We ran r2SCAN+rVV10 on Sr2Pd6Sb [C2/m] and found that its volumetric mass density is 8.71 g/cm³, its formation energy with respect to competing phases is 39 meV atom⁻¹, its cohesive energy is 4.30 eV/atom and its density of states at the Fermi level is 0.50 per eV per atom.

We ran r2SCAN on a (20-1) slab of Cu16 Ge8 O1 S31 Zn8 [Cm] (remark: may be polar) and found that its E_surf is 0.6 J/m^2.